monoclinic ZrO2, N–N defect pair (N_O–N_O)
functional: hybrid DFT (HSE06)
remark: shallow levels aren't counted
lowest stable charge: -2 e

baddeleyite-type HfO2, Al–Sr defect pair (Al_Hf–Sr_Hf)
functional: hybrid DFT (HSE06)
remark: shallow levels aren't counted
lowest stable charge: -3 e

ordered Hf0.5Zr0.5O2 [Pc], Y replacing Zr (Y_Zr), ordered alloy
functional: hybrid DFT (HSE06)
remark: shallow levels aren't counted
lowest stable charge: -1 e